Calculated properties

1. α-quartz germanium(IV) oxide (P3121, trigonal), complex formed by Al replacing Ge and an O vacancy, in its lowest form at each charge: DD-r²SCAN (remark: not checked against measurements) transition level above valence band (+1/0) 4.56 eV, pressure coefficient of the transition level's height above the valence band (+1/0) 87 meV/GPa, pressure coefficient of the transition level's depth below the conduction band (+1/0) -40 meV/GPa